Task: estimate the DFT (r2SCAN) result for C at a Σ = 11 (332)[1-10] symmetric tilt GB in body-centred cubic W (one solute per 0.94 nm² of boundary area) (remark: this method missed its lab check).
Answer: minimum segregation energy over all sites, relative to an interstitial site in bulk W (negative if bound) -2.80 eV